Compound; Space group; Functional; Remark; Net moment [μB/atom]
monoclinic scandium molybdenum oxide Sc2MoO5; P21/c; DFT-HSE06; -; 0.00
tetragonal aluminum titanium sulfide Al2TiS4; P4122; r²SCAN+rVV10; -; 0.00
Zr2GeO2; Amm2; DFT-r2SCAN; the magnetic order is undecided; 0.05
rhombohedral HfV intermetallic; R-3m; DFT-r2SCAN; -; 0.09
orthorhombic sodium chromium nitride Na2CrN2; Ibam; DFT-PBEsol; the magnetic order is undecided; 0.08
orthorhombic Ir2Au3 intermetallic; Pmmn; DFT-r2SCAN; -; 0.00
ZrO(C2O4); C2/c; HSE06+D3; -; 0.00
rhombohedral gadolinium tin oxide Gd2SnO5; R-3m; r²SCAN+rVV10; -; 0.00
orthorhombic chromium nickel carbide CrNiC; Pnma; DFT-r2SCAN; -; 0.00
rhombohedral gold scandium sulfide AuScS2; R-3m; r²SCAN+rVV10; -; 0.00
tetragonal thallium lead indium telluride Tl8PbInTe6; I4/m; r²SCAN+rVV10; -; 0.00
cubic ordered W0.25Mo0.75; Fm-3m; DFT-r2SCAN; -; 0.00
monoclinic RuPS3; C2/m; r²SCAN+rVV10; -; 0.00
Ti11B18C2; Immm; DFT-r2SCAN; -; 0.00
hexagonal bismuth scandium oxide Bi2ScO6; P-62m; DFT-r2SCAN; -; 0.00
orthorhombic titanium palladium silicide TiPd3Si3; Immm; DFT-r2SCAN; -; 0.00
monoclinic sodium cobalt sulfide NaCo2S4; P2/m; DFT-r2SCAN; -; 0.00
monoclinic V2NiCu intermetallic; P2/m; DFT-r2SCAN; -; 0.01
monoclinic aluminum carbide Al2C; P21/c; DFT-r2SCAN; -; 0.00
tetragonal Se4O4; I4; r²SCAN+rVV10; -; 0.00
monoclinic yttrium scandium silicide Y3ScSi3; P21/c; DFT-r2SCAN; the magnetic order is undecided; 0.18
monoclinic yttrium germanide Y4Ge; P21/c; DFT-r2SCAN; -; 0.39
triclinic LiTl2CuSiTe4; P1; r²SCAN+rVV10; -; 0.00
hexagonal titanium manganese gallium carbide Ti2Mn2GaC3; P63/mmc; DFT-r2SCAN; -; 0.00
trigonal actinium magnesium silver antimonide AcMgAgSb2; P3m1; r²SCAN+rVV10; -; 0.00
hexagonal BeSc3C2F3; P63mc; DFT-r2SCAN; -; 0.00
orthorhombic vanadium(III) oxyfluoride; P212121; r²SCAN+U; -; 0.67
monoclinic manganese chromium fluoride MnCrF7; C2; r²SCAN+U+rVV10; the magnetic order is undecided; 0.67
Ti3AlP4; P63/mmc; r²SCAN+rVV10; -; 0.00
BaTa3Zn5; P-3m1; DFT-r2SCAN; the magnetic order is undecided; 0.01
trigonal silver niobium sulfide Ag2Nb2S5; P-3m1; r²SCAN+rVV10; -; 0.00
monoclinic BeAl2SiN4; Pc; DFT-r2SCAN; -; 0.00